PET-OMAD-S+D3(BJ) (machine-learned potential) run on ordered CdSe0.8Te0.2(100) (I-4m2), thickness t = 6.7 Å finished: surface formation energy = 0.6 J m⁻²
MACE-MPA-0 (machine-learned potential) run on ordered Si0.75Ge0.25O2 (R-3), Sb_Si, 1 in every 6 substituted finished: substitution energy E_sub = 4.4 eV